optB88-vdW//rev-vdW-DF2 gives rutile PdO2 (remark: not checked against measurements; counts from a falsely ferromagnetic state of an element; has imaginary modes; open d shells are described poorly without a U) a Gibbs energy of formation, harmonic approximation, 200 °C, O2 pressure 1 bar, from solid Pd of -0.210 eV atom⁻¹, a Gibbs energy of formation, harmonic approximation, 300 °C, O2 pressure 1 bar, from solid Pd of -0.155 eV atom⁻¹ and a Gibbs energy of formation, harmonic approximation, 400 °C, O2 pressure 1 bar, from solid Pd of -0.100 eV atom⁻¹.
optB88-vdW//rev-vdW-DF2 gives ZrBr2 in R-3 (remark: not checked against measurements; has imaginary modes; open d shells are described poorly without a U) a Gibbs energy of formation, harmonic approximation, 200 °C, Br2 pressure 1 bar, from solid Zr of -1.278 eV atom⁻¹, a Gibbs energy of formation, harmonic approximation, 300 °C, Br2 pressure 1 bar, from solid Zr of -1.225 eV atom⁻¹ and a Gibbs energy of formation, harmonic approximation, 400 °C, Br2 pressure 1 bar, from solid Zr of -1.173 eV atom⁻¹.
rev-vdW-DF2 predicts that beta-MoB2 in R-3m (remark: not checked against measurements) has a Gibbs formation energy at 200 °C, harmonic phonons of -0.450 eV atom⁻¹, a Gibbs formation energy at 300 °C, harmonic phonons of -0.450 eV atom⁻¹ and a Gibbs formation energy at 400 °C, harmonic phonons of -0.449 eV atom⁻¹.
RPBE//rev-vdW-DF2 gives δ-MoN in P6_3mc (remark: not checked against measurements) a Gibbs energy of formation, harmonic approximation, 200 °C, N2 pressure 1 bar, from solid Mo of -0.007 eV atom⁻¹, a Gibbs energy of formation, harmonic approximation, 300 °C, N2 pressure 1 bar, from solid Mo of 0.037 eV atom⁻¹ and a Gibbs energy of formation, harmonic approximation, 400 °C, N2 pressure 1 bar, from solid Mo of 0.081 eV atom⁻¹.
r2SCAN+rVV10//rev-vdW-DF2 predicts that Ti7P4 in C2/m (remark: not checked against measurements) has a ΔGf at T = 200 °C (harmonic, reference states: solid Ti, black P) of -1.228 eV atom⁻¹, a ΔGf at T = 300 °C (harmonic, reference states: solid Ti, black P) of -1.222 eV atom⁻¹ and a ΔGf at T = 400 °C (harmonic, reference states: solid Ti, black P) of -1.215 eV atom⁻¹.
RPBE//rev-vdW-DF2 predicts that Ta3I7 in Cmce (remark: not checked against measurements) has a Gibbs energy of formation, harmonic approximation, 200 °C, I2 pressure 1 bar, from solid Ta of -0.153 eV atom⁻¹, a Gibbs energy of formation, harmonic approximation, 300 °C, I2 pressure 1 bar, from solid Ta of -0.094 eV atom⁻¹ and a Gibbs energy of formation, harmonic approximation, 400 °C, I2 pressure 1 bar, from solid Ta of -0.037 eV atom⁻¹.
RPBE//rev-vdW-DF2 gives rock-salt TaC (remark: not checked against measurements) a Gibbs formation energy at 200 °C, harmonic phonons of -0.588 eV atom⁻¹, a Gibbs formation energy at 300 °C, harmonic phonons of -0.587 eV atom⁻¹ and a Gibbs formation energy at 400 °C, harmonic phonons of -0.586 eV atom⁻¹.
optB88-vdW//rev-vdW-DF2 predicts that Ti5Si4 in P41212 (remark: not checked against measurements) has a Gibbs formation energy at 200 °C, harmonic phonons of -0.710 eV atom⁻¹, a Gibbs formation energy at 300 °C, harmonic phonons of -0.706 eV atom⁻¹ and a Gibbs formation energy at 400 °C, harmonic phonons of -0.701 eV atom⁻¹.
optB88-vdW//rev-vdW-DF2 gives baddeleyite-type HfO2 (remark: not checked against measurements) a Gibbs energy of formation, harmonic approximation, 200 °C, O2 pressure 1 bar, from solid Hf of -3.445 eV atom⁻¹, a Gibbs energy of formation, harmonic approximation, 300 °C, O2 pressure 1 bar, from solid Hf of -3.381 eV atom⁻¹ and a Gibbs energy of formation, harmonic approximation, 400 °C, O2 pressure 1 bar, from solid Hf of -3.318 eV atom⁻¹.
rev-vdW-DF2 predicts that D022 Al3Ta (remark: not checked against measurements) has a Gibbs formation energy at 200 °C, harmonic phonons of -0.278 eV atom⁻¹, a Gibbs formation energy at 300 °C, harmonic phonons of -0.271 eV atom⁻¹ and a Gibbs formation energy at 400 °C, harmonic phonons of -0.263 eV atom⁻¹.
RPBE//rev-vdW-DF2 gives Ni2B in I4/mcm (remark: not checked against measurements) a Gibbs formation energy at 200 °C, harmonic phonons of -0.295 eV atom⁻¹, a Gibbs formation energy at 300 °C, harmonic phonons of -0.297 eV atom⁻¹ and a Gibbs formation energy at 400 °C, harmonic phonons of -0.300 eV atom⁻¹.
r2SCAN+rVV10//rev-vdW-DF2 gives WCl4 in C2/m (remark: not checked against measurements; has imaginary modes) a Gibbs energy of formation, harmonic approximation, 200 °C, Cl2 pressure 1 bar, from solid W of -0.780 eV atom⁻¹, a Gibbs energy of formation, harmonic approximation, 300 °C, Cl2 pressure 1 bar, from solid W of -0.716 eV atom⁻¹ and a Gibbs energy of formation, harmonic approximation, 400 °C, Cl2 pressure 1 bar, from solid W of -0.652 eV atom⁻¹.